[HSE] Ni2AuIn in P4/mmm, neutral Ni vacancy, 32-atom cell, from the pure elements (remark: doubtful: it includes the strain energy of another functional's geometry): formation energy = 0.49 eV
[HSE] InGaAl₃Sb₅ in Cm, (010)-oriented surface, 8.8-Å-thick slab: ionization energy = 5.15 eV
[r2SCAN+D3(BJ)-ATM] alpha-Cu₂As₂O₇ (remark: not the ground state): largest spin moment on one atom = 0.729 μB
[r²SCAN] Mg₃La₄Y in P4/mmm, substitutional Lu impurity at the Y site (Lu_Y), sublattice concentration 1/4: lattice constant a = 3.960 Å, lattice constant c = 16.57 Å, mean distance from the doped site to its 14 nearest neighbours = 3.815 Å, change in volume per atom = -0.452 %
[r²SCAN] RbInPo in Cmcm: volume = 42.2 Å³/atom
[r2SCAN+rVV10+SOC] InS in Pnnm, substitutional Te impurity at the S site (Te_S), sublattice concentration 1/16: substitution energy = 1.07 eV
[GGA-PBEsol] KPdH in Cmcm (remark: doubtful): hole mass (harmonic mean over directions) = 1.063 m_e
[HSE] CdAl4AsP3S in Pm: calculated band gap = 2.24 eV
[HSE] Pt₂Cu₁₃ in P1̄, (001)-oriented surface, 10.9-Å-thick slab: density of states within about 0.2 eV of the Fermi level = 0.237 states/eV per atom
[r²SCAN] Si₂Te, neutral Si-site vacancy (V_Si) (next to 4 Si) in a sheet, 24 atoms/cell (remark: doubtful): work function = 4.61 eV
[PBEsol+D3] Cd₂HgSSe₂ in I4̄m2, (100)-oriented surface, 6.4-Å-thick slab: surface energy = 0.55 J/m2
[LDA] InAl3Sb4 in Cm, (010) surface, 4.4 Å film (remark: doubtful: it includes the strain energy of another functional's geometry): surface energy = 0.58 J/m2